Simulation summary

Compound & Space group & System & Functional & Remark & Formation energy [eV] \\
\hline
Co2PtNi2Al5 & P4mm & neutral Al vacancy (next to 4 Co and 4 Ni), 40-atom cell, from the pure elements & HSE06 & doubtful: it includes the strain energy of another functional's geometry & 3.1 \\
TaNb4VC3 & P3m1 & neutral Ta-on-V antisite, 36-atom cell, from the pure elements & PBEsol & - & -0.4 \\
CaCoCuGe2 & I-4m2 & neutral Ge-on-Cu antisite, 25-atom cell, from the pure elements & PBEsol & - & 0.7 \\
triclinic In$_7$As$_6$Sb & P1 & neutral indium monovacancy (site 6 of 7), 28 atoms per supercell, pure elements as reference & HSE06 & doubtful: it includes the strain energy of another functional's geometry & 3.5 \\
IrAg2Zn5 & C2/m & neutral N interstitial, 32-atom cell, from the pure elements & OFR2 & doubtful: it includes the strain energy of another functional's geometry & 1.5 \\
TiMo5IrAg intermetallic & Pmm2 & V_Ag^{×} center, relative to the pure elements, supercell of 32 atoms & SevenNet-0 (machine-learned potential) & - & 0.9 \\
monoclinic SnCdGeO$_5$ & C2/c & neutral oxygen monovacancy (site 1 of 3), 32 atoms per supercell, pure elements as reference & PBEsol & - & 3.5 \\
orthorhombic ordered InP$_{0.75}$As$_{0.25}$ & Pmm2 & neutral indium monovacancy (next to 2 As and 2 P), 32 atoms per supercell, pure elements as reference & SevenNet-0 (machine-learned potential) & - & 2.0 \\
YAgCuIn & F-43m & neutral Cu-on-Y antisite, 32-atom cell, from the pure elements & PBEsol & - & 2.3 \\
triclinic VPO$_4$F & P-1 & neutral antisite phosphorus on the vanadium sublattice (site 2 of 2), 28 atoms per supercell, pure elements as reference & r2SCAN & - & 3.2 \\
orthorhombic CuCsSe$_4$ & P2$_1$2$_1$2$_1$ & neutral interstitial argon atom, 48 atoms per supercell, pure elements as reference & HSE06 & doubtful: it includes the strain energy of another functional's geometry & 1.3 \\
tetragonal LaRbSiC$_4$N$_8$ & I-4 & neutral nitrogen monovacancy (3-fold site), 30 atoms per supercell, pure elements as reference & AM05 & doubtful: it includes the strain energy of another functional's geometry & 3.0 \\
ScZn2SbO6 & R3 & neutral Sb-on-Sc antisite, 40-atom cell, from the pure elements & r2SCAN & doubtful & 7.9 \\
monoclinic Al$_5$TaTi$_4$ & P2/m & neutral aluminum monovacancy (site 1 of 3), 30 atoms per supercell, pure elements as reference & MACE-MPA-0 (machine-learned potential) & - & 2.7 \\
La5Pb3S & P63/mcm & neutral H interstitial, 36-atom cell, from the pure elements & r²SCAN+rVV10+SOC & doubtful: it includes the strain energy of another functional's geometry & -0.5 \\
orthorhombic BrCl & Cmcm & neutral antisite chlorine on the bromine sublattice, 32-atom host supercell, Br-rich regime & r²SCAN+D3(BJ) & - & 0.8 \\